Crystal & Symmetry & System & Functional & Electron band mass [m0] \\
\hline
Al6Si5 & #167 & at 15 GPa & HSE06 & 0.21 \\
Pb3MgSe4 & #166 & ε_[1-100] = +1.5%, uniaxial & TASK & 0.27 \\
LiZnCdGaSe4 & I-4 & - & HSE06 & 0.17 \\
Mg2LaSbO6 & #146 & - & PBEsol & 0.45 \\